Formula, System, Theory, Remark, "Intrinsic switching field from the maximum slope of the energy path, forward [MV/cm]", Intrinsic Ec from the steepest slope of the path (backward) [MV/cm]
wurtzite Al0.75Sc0.25N with La on 8.33% of the cation sites, "stress-free, one quasi-random Al32Sc12La4N48 cell, uniform polarization reversal through the layered hexagonal structure", GGA-PBEsol, the same calculation in r2SCAN+rVV10 missed its lab check; real films switch at far lower fields, 16.6, 17.0
"ZrO2:Ge in the polar orthorhombic phase at 6.25% cation substitution, the dopants filling adjacent (010) cation planes in turn", "stress-free, Zr30Ge2O64 cell, uniform polarization reversal with oxygen crossing the cation planes, through Pbcm", GGA-PBEsol, the same calculation in r2SCAN+rVV10 missed its lab check; real films switch at far lower fields, 17.0, 16.9
"Pca2₁ ZrO2 with 6.25% Sc on cation sites, compensated by vacancies on 1.56% of O sites", "(001) film at -2% biaxial strain, one quasi-random Zr30Sc2O63 cell, uniform polarization reversal through the tetragonal structure", GGA-PBEsol, the same calculation in r2SCAN+rVV10 missed its lab check; real films switch at far lower fields, 7.9, 7.6
polar orthorhombic (Pca21) ZrO2 with Ce on 6.25% of the cation sites, "(001) film at -3% biaxial strain, one quasi-random Zr30Ce2O64 cell, uniform polarization reversal with the polar and spacer layers swapping roles", r2SCAN+rVV10, this method missed its lab check; real films switch at far lower fields, 9.9, 9.8
"B-doped wurtzite AlN with B on 25% of cation sites, confined to alternate (0001) planes", "stress-free, Al36B12N48 cell, uniform polarization reversal through the layered hexagonal structure", DFT-LDA, the same calculation in r2SCAN+rVV10 missed its lab check; real films switch at far lower fields, 69.1, 64.9
HfO2 in the polar orthorhombic Pca2_1 phase, "(101) film at +2% biaxial strain, uniform polarization reversal with oxygen crossing the cation planes, through Pbcm", r2SCAN+rVV10, this method missed its lab check; real films switch at far lower fields, 19.3, 19.3
"Pca2₁ HfO2 with 3.12% Ca on cation sites, compensated by vacancies on 1.56% of O sites", "(001) film at -2% biaxial strain, one quasi-random Hf31CaO63 cell, uniform polarization reversal with oxygen crossing the cation planes, through Pbcm", r2SCAN+rVV10, this method missed its lab check; real films switch at far lower fields, 21.8, 21.1
wurtzite AlN with In on 16.7% of the cation sites, "(0001) film at +3% biaxial strain, one quasi-random Al40In8N48 cell, uniform polarization reversal through the layered hexagonal structure", r2SCAN+rVV10, this method missed its lab check; real films switch at far lower fields, 28.5, 28.4
"ZrO2 in the polar orthorhombic Pca2_1 structure with Y replacing 6.25% and Ga replacing 6.25% of the cations, charge-balanced by vacancies on 3.12% of the O sites", "stress-free, one quasi-random Zr28Y2Ga2O62 cell, uniform polarization reversal with oxygen crossing the cation planes, through Pbcm", GGA-PBEsol, the same calculation in r2SCAN+rVV10 missed its lab check; real films switch at far lower fields, 14.2, 10.8
"polar orthorhombic ZrO2 (S.G. 29, Pca21), 6.25% O site vacancies, uncompensated", "stress-free, Zr32O60 cell, uniform polarization reversal through the tetragonal structure", GGA-PBEsol, the same calculation in r2SCAN+rVV10 missed its lab check; probably an upper bound; real films switch at far lower fields, 11.6, 11.7
wurtzite GaN with 16.7% B on the cation sublattice, "(0001) film at +1% biaxial strain, one quasi-random Ga40B8N48 cell, uniform polarization reversal through the layered hexagonal structure", DFT-LDA, the same calculation in r2SCAN+rVV10 missed its lab check; real films switch at far lower fields, 39.1, 37.8
"Pca2₁ ZrO2 with 6.25% Al on cation sites, compensated by vacancies on 1.56% of O sites", "(001) film at -3% biaxial strain, one quasi-random Zr30Al2O63 cell, uniform polarization reversal through the tetragonal structure", r2SCAN+rVV10, this method missed its lab check; real films switch at far lower fields, 10.0, 7.9
"Pca2₁ HfO2 with 3.12% Mg on cation sites, compensated by vacancies on 1.56% of O sites", "(111) film at -1% biaxial strain, one quasi-random Hf31MgO63 cell, uniform polarization reversal through the tetragonal structure", DFT-LDA, the same calculation in r2SCAN+rVV10 missed its lab check; real films switch at far lower fields, 15.5, 13.8
wurtzite Al0.75Sc0.25N:Zn (18.8% of cation sites) with compensating N vacancies (6.25% of N sites), "stress-free, one quasi-random Al27Sc12Zn9N45 cell, uniform polarization reversal through the layered hexagonal structure", r²SCAN, the same calculation in r2SCAN+rVV10 missed its lab check; real films switch at far lower fields, 14.6, 15.9
polar orthorhombic (Pca21) HfO2 with Ti on 12.5% of the cation sites, "stress-free, one quasi-random Hf28Ti4O64 cell, uniform polarization reversal with the polar and spacer layers swapping roles", GGA-PBEsol, the same calculation in r2SCAN+rVV10 missed its lab check; real films switch at far lower fields, 11.7, 12.8
polar orthorhombic (Pca21) ZrO2 with Ga on 3.12% of the cation sites and F on 1.56% of the anion sites, "stress-free, one quasi-random Zr31GaO63F cell, uniform polarization reversal with the polar and spacer layers swapping roles", r²SCAN, the same calculation in r2SCAN+rVV10 missed its lab check; another path to the same state is lower; real films switch at far lower fields, 13.0, 10.3
"HfO2:Si (polar orthorhombic, Pca2_1) with Si on 6.25% of cation sites and 3.12% of O sites vacant, the vacancies uncompensated", "stress-free, one quasi-random Hf30Si2O62 cell, uniform polarization reversal with the polar and spacer layers swapping roles", DFT-LDA, the same calculation in r2SCAN+rVV10 missed its lab check; real films switch at far lower fields, 18.2, 5.3
"ZrO2:Ce in the polar orthorhombic phase at 12.5% cation substitution, the dopants filling adjacent (010) cation planes in turn", "stress-free, Zr28Ce4O64 cell, uniform polarization reversal with oxygen crossing the cation planes, through Pbcm", GGA-PBEsol, the same calculation in r2SCAN+rVV10 missed its lab check; real films switch at far lower fields, 13.2, 13.3
Hf0.5Zr0.5O2 in the polar orthorhombic Pca2_1 phase, "(111) film at -2% biaxial strain, one quasi-random Hf16Zr16O64 cell, uniform polarization reversal through the tetragonal structure", r2SCAN+rVV10, this method missed its lab check; real films switch at far lower fields, 11.9, 12.7
polar orthorhombic (Pca21) Hf0.5Zr0.5O2 with Lu on 3.12% of the cation sites and Ta on 3.12% of the cation sites, "stress-free, one quasi-random Hf15Zr15LuTaO64 cell, uniform polarization reversal through the tetragonal structure", GGA-PBEsol, the same calculation in r2SCAN+rVV10 missed its lab check; real films switch at far lower fields, 13.8, 13.8
polar orthorhombic (Pca21) HfO2 with uncompensated vacancies on 3.12% of the O sites, "(111) film at -2% biaxial strain, Hf32O62 cell, uniform polarization reversal with oxygen crossing the cation planes, through Pbcm", r²SCAN, the same calculation in r2SCAN+rVV10 missed its lab check; real films switch at far lower fields, 16.2, 16.2
"Pca2₁ ZrO2 with 3.12% Sr on cation sites, compensated by vacancies on 1.56% of O sites", "(111) film at 0% biaxial strain, one quasi-random Zr31SrO63 cell, uniform polarization reversal through the tetragonal structure", GGA-PBEsol, the same calculation in r2SCAN+rVV10 missed its lab check; real films switch at far lower fields, 8.1, 5.0
wurtzite GaN with Sc on 16.7% of the cation sites, "stress-free, one quasi-random Ga40Sc8N48 cell, uniform polarization reversal through the layered hexagonal structure", DFT-LDA, the same calculation in r2SCAN+rVV10 missed its lab check; real films switch at far lower fields, 29.8, 29.9
wurtzite Al0.67Sc0.33N with 8.33% La on the cation sublattice, "(0001) film at +3% biaxial strain, one quasi-random Al28Sc16La4N48 cell, uniform polarization reversal through the layered hexagonal structure", DFT-LDA, the same calculation in r2SCAN+rVV10 missed its lab check; real films switch at far lower fields, 13.0, 13.2
wurtzite GaN with 41.7% Sc on the cation sublattice, "(0001) film at -3% biaxial strain, one quasi-random Ga28Sc20N48 cell, uniform polarization reversal through the layered hexagonal structure", DFT-LDA, the same calculation in r2SCAN+rVV10 missed its lab check; real films switch at far lower fields, 33.4, 33.4
"ZrO2:Sn (polar orthorhombic, Pca2_1) with Sn on 6.25% of cation sites and 1.56% of O sites vacant, the vacancies uncompensated", "stress-free, one quasi-random Zr30Sn2O63 cell, uniform polarization reversal through the tetragonal structure", DFT-LDA, the same calculation in r2SCAN+rVV10 missed its lab check; real films switch at far lower fields, 8.1, 6.0
"polar orthorhombic ZrO2 (S.G. 29, Pca21), 4.69% O site vacancies, uncompensated", "stress-free, Zr32O61 cell, uniform polarization reversal through the tetragonal structure", DFT-LDA, the same calculation in r2SCAN+rVV10 missed its lab check; real films switch at far lower fields, 11.8, 11.9
polar orthorhombic (Pca21) Hf0.5Zr0.5O2 with Gd on 3.12% of the cation sites and F on 1.56% of the anion sites, "stress-free, one quasi-random Zr16Hf15GdO63F cell, uniform polarization reversal with oxygen crossing the cation planes, through Pbcm", r2SCAN+rVV10, this method missed its lab check; real films switch at far lower fields, 15.2, 15.1
"Pca2₁ HfO2 with 9.38% Ba on cation sites, compensated by vacancies on 4.69% of O sites", "stress-free, one quasi-random Hf29Ba3O61 cell, uniform polarization reversal through the tetragonal structure", r²SCAN, "the same calculation in r2SCAN+rVV10 missed its lab check; a more distorted form of the stress-free polar phase is lower; the tetragonal structure is no minimum here, so the path may pass by others; real films switch at far lower fields", 23.3, 21.0
polar orthorhombic (Pca21) ZrO2 with Ga on 3.12% of the cation sites and Ta on 3.12% of the cation sites, "stress-free, one quasi-random Zr30GaTaO64 cell, uniform polarization reversal with oxygen crossing the cation planes, through Pbcm", GGA-PBEsol, the same calculation in r2SCAN+rVV10 missed its lab check; real films switch at far lower fields, 13.3, 13.1
wurtzite GaN with Zn on 4.17% of the cation sites and Si on 4.17% of the cation sites, "stress-free, one quasi-random Ga44Zn2Si2N48 cell, uniform polarization reversal through the layered hexagonal structure", DFT-LDA, the same calculation in r2SCAN+rVV10 missed its lab check; real films switch at far lower fields, 41.8, 42.2
"Zn and Si co-doped wurtzite AlN (8.33% and 8.33% of cation sites, respectively)", "stress-free, one quasi-random Al40Zn4Si4N48 cell, uniform polarization reversal through the layered hexagonal structure", GGA-PBEsol, the same calculation in r2SCAN+rVV10 missed its lab check; real films switch at far lower fields, 29.5, 30.2